Calculated properties

hexagonal Ag<sub>6</sub>MnO<sub>4</sub> [P6<sub>3</sub>mc] | DFT (PBEsol) | spin polarisation near the Fermi level: 0.54 % | largest spin moment on one atom: 1.340 μB